DFT results

compound; case; method; remark; binding energy per atom against isolated adatoms (positive if bound) [eV]; energy to detach one atom as an isolated adatom [eV]; energy per atom relative to the bulk metal [eV]; binding energy per atom against free atoms (positive if bound) [eV]; energy to split into adsorbed clusters of 2 and 2 atoms [eV]
4-atom Ag cluster on Ru(0001), with a full layer of H in fcc hollows; lowest form found, unreacted with the surface; RPBE; the same calculation in r2SCAN+rVV10 missed its lab check; 0.37; 0.58; 0.53; 1.48; 1.22